{"compound": "tetragonal CuGaS2(101) with a cubic Mo(110) overlayer", "method": "r2SCAN+rVV10 with HSE06 band edges", "remark": "this method failed a lab check: a barrier's change between two metals on one substrate", "barrier height ΦBn [eV]": 0.78, "barrier height ΦBp [eV]": 1.40}
{"compound": "tetragonal AlInAs2(100) [zincblende (110)] with an orthorhombic Cu2GeTe3(010) overlayer", "method": "r2SCAN+rVV10 with HSE06 band edges", "remark": "this method failed a lab check: a barrier's change between two metals on one substrate", "barrier height ΦBn [eV]": 0.98, "barrier height ΦBp [eV]": 0.42}
{"compound": "Si(001)/NiSi2(001) heterointerface with Ga atoms occupying Si sites", "system": "1.69·10¹⁴ at./cm²", "method": "r2SCAN", "remark": "an idealized interface; this method failed its lab check", "n-type Schottky barrier height [eV]": 0.26, "hole barrier height [eV]": 0.52}
{"compound": "Ir(111) on HfO2(110) (polar orthorhombic hafnia structure)", "method": "r2SCAN+rVV10 with HSE06 band edges", "barrier height ΦBn [eV]": 3.21}